Si(100)-(2×1), with one NH2 and one H on each dimer, and every NH2 on the same side of the row, band of the N-H stretch of NH bonded to Hf and Si (one mode per cell) at the reacting site after the step N-H* + HfCl4 → N-HfCl3* + HCl, 1.2 nm² cell / r2SCAN+rVV10 (remark: not checked against measurements; this method's intensities are noisy on Si and Ge, and weak ones by twofold or more; the product may have lower forms) / infrared intensity (per cell, field normal to the surface) 0.0 km/mol
alpha-cristobalite SiO2 (101) surface carrying 4.9 × 10¹⁴ single silanols/cm², band of the Hf-O stretch of OH bonded to Hf (mixed with the motion of the slab's own bonds; the highest in wavenumber of 3 such; one mode per cell) at the reacting site before the step Hf-O-H* + SiCl4 → Hf-O-SiCl3* + HCl (earlier: HfCl4 binds at O-H and loses Cl as HCl, then H2O replaces the grafted group's Cl with OH, releasing HCl (three times)), slab model with a cell area of 1.6 nm² / PBEsol (remark: not checked against measurements; less sure, as it couples to atoms that were held) / infrared intensity (per cell, field normal to the surface) 63 km/mol